We ran r2SCAN+rVV10 on the (010) surface of As2Te3O11 [P-1] (ending in O over Te, half a plane of O and As) and found that its E_surf is 0.54 J/m^2.
When the (10-14) face of SrZrP2 [R-3m] (top layer P, then SrZr) is calculated with r²SCAN, the E_surf is 0.62 J/m^2.
When the (31-2) face of FeGe [C2/m] (top layer FeGe2, then 2 Fe) is calculated with r²SCAN, the E_surf is 1.32 J/m^2.
We ran r²SCAN on the (011) surface of Ba3(CO3)Cl4 [Pnma] (ending in 2 Cl over Ba) and found that its E_surf is 0.28 J/m^2.
When the (31-2) face of Sc4GeTe4 [C2/m] (top layer Sc, then Sc2GeTe4) is calculated with r2SCAN+rVV10, the E_surf is 0.61 J/m^2.
When the (210) face of BaAl2Te4 [P4/nbm] (top layer BaTe (out of BaAl2Te2), then Te, Al2Te (out of BaAl2Te2) and Te) is calculated with r2SCAN+rVV10, the E_surf is 0.44 J/m^2.
When the (0001) face of YZnPO [R-3m] (top layer Zn, then P) is calculated with r²SCAN, the E_surf is 0.54 J/m^2.
When the (101) surface of Cs4PbO4 [P21/c] (ending in 2 O over O) is calculated with r2SCAN+rVV10, the E_surf is 0.42 J/m^2.
We ran r2SCAN+rVV10 on the (101) surface of PbSe2 [I4/mcm] (ending in half a plane of Pb over Se) and found that its E_surf is 0.48 J/m^2.
When the (102) face of TaNbMn2 [P4/mmm] (top layer TaNbMn2, then TaNbMn2) is calculated with r²SCAN, the E_surf is 3.13 J/m^2.
We ran r2SCAN+rVV10 on the (0001) surface of WMoS4 [P-3m1] (ending in S over Mo, S, S and W) and found that its E_surf is 0.20 J/m^2.
We ran r²SCAN on the (10-10) surface of Ti8Al4CN3 [P-3m1] (ending in 2 Al (out of Ti4Al2) over 4 Ti (out of Ti4Al2) and CN3) and found that its E_surf is 1.91 J/m^2.
We ran r2SCAN+rVV10 on the (100) face of Cd5TeS4 [I-4m2] (top layer Cd5TeS4, then Cd5TeS4) and found that its E_surf is 0.50 J/m^2.
When the (100) face of Sc6InS4 [Cmcm] (top layer Sc6InS4, then Sc6InS4) is calculated with r²SCAN, the E_surf is 1.26 J/m^2.
When the (10-11) surface of La5Sn3 [P63/mcm] (ending in La over Sn) is calculated with r²SCAN, the E_surf is 0.87 J/m^2.
We ran r²SCAN on the (10-10) surface of Ni3Sn [P63/mmc] (ending in NiSn over 2 Ni) and found that its E_surf is 1.47 J/m^2.
We ran r2SCAN+rVV10 on the (10-12) face of CaAl2Si2-type BaCd2As2 (top layer As, then Cd) and found that its E_surf is 0.71 J/m^2.
When the (10-11) face of La6TaO12 [R-3] (top layer O, then O and La) is calculated with r²SCAN, the E_surf is 0.91 J/m^2.
When the (10-10) surface of MnPdSi [P-62m] (ending in Mn over Si) is calculated with r²SCAN, the E_surf is 1.72 J/m^2.
We ran r2SCAN+rVV10 on the (101) face of Cs2TlBr5 [Pnma] (top layer 2 Br, then Cs, TlBr (out of CsTlBr), Cs (out of CsTlBr), Br and 2 Br) and found that its E_surf is 0.21 J/m^2.
When the (100) face of RbCrO3Cl [P21/c] (top layer Cl, then CrO) is calculated with r²SCAN, the E_surf is 0.07 J/m^2.
When the (010) face of SrMg2Pd [Cmcm] (top layer Sr, then 2 Mg) is calculated with r²SCAN, the E_surf is 0.61 J/m^2.
When the (100) face of CaPdPtGe2 [P4/nmm] (top layer CaPdPtGe2, then CaPdPtGe2) is calculated with r²SCAN, the E_surf is 0.98 J/m^2.
When the (0001) face of K3Mo2Br9 [P63/m] (top layer K, then 3 Br) is calculated with r2SCAN+U+rVV10, the E_surf is 0.19 J/m^2.
We ran r²SCAN on the (101) face of CaPt2Si2 [P4/nmm] (top layer a half layer of Ca, then PtSi) and found that its E_surf is 1.16 J/m^2.
We ran r²SCAN on the (100) face of BiCuO3 [Pnma] (top layer Bi, then 2 O) and found that its E_surf is 1.07 J/m^2.
When the (100) face of HfNb5C4 [C2/m] (top layer Nb2C, then HfNbC2) is calculated with r²SCAN, the E_surf is 2.26 J/m^2.
When the (102) face of Sc2GeS4 [Pnma] (top layer Ge, then 2 S) is calculated with r²SCAN, the E_surf is 0.52 J/m^2.
When the (10-11) surface of MnPtF6 [R-3] (ending in half a plane of Mn over F) is calculated with r2SCAN+U, the E_surf is 0.76 J/m^2.
When the (11-20) face of painite (CaAl9ZrO15(BO3)) (top layer a half layer of Ca2Zr2B2, then O) is calculated with r²SCAN, the E_surf is 2.05 J/m^2.
When the (01-15) surface of ZnMn3O7 [R-3] (ending in O over O, Zn, O (out of MnO2), MnO (out of MnO2), Mn, O and MnO) is calculated with r2SCAN+U, the E_surf is 1.08 J/m^2.
When the (101) face of MgZn2BeO4 [I-42m] (top layer a half layer of Be, then O) is calculated with r²SCAN, the E_surf is 1.78 J/m^2.